GGA-PBEsol gives GeSiO₄ (#65) (constrained to the SnSiO₄ lattice) a lowest zone-center optical phonon frequency (negative if imaginary) of 166.4 cm^-1.
MACE-MPA-0 (machine-learned potential) gives Sn₃ZrPtS₇ (#107) a lowest zone-center optical phonon frequency (negative if imaginary) of -122.0 cm^-1.
RPBE predicts that rutile-type ZrO2 (P42/mnm) has a lowest zone-center optical phonon frequency (negative if imaginary) of 108.9 cm^-1, a relative permittivity εr (electronic contribution, averaged over directions) of 5.064, a n_avg (long-wavelength limit, mean over directions) of 2.250 and a linear birefringence (e-ray index minus o-ray index) of 0.150. Experiment gives ZrO2 (baddeleyite, P21/c) a size of the birefringence of 0.07 (single crystal, at 589 nm). Experiment gives ZrO2 (phase not stated) an electronic permittivity of 4.8 (refractive index squared) and a refractive index of 2.2 (mean index).
GGA-PBEsol gives K₃Br₂I (#187) a lowest zone-center optical phonon frequency (negative if imaginary) of 43.20 cm^-1, a relative permittivity εr (electronic contribution, averaged over directions) of 2.744, a n_avg (long-wavelength limit, mean over directions) of 1.657 and a linear birefringence (e-ray index minus o-ray index) of 0.009.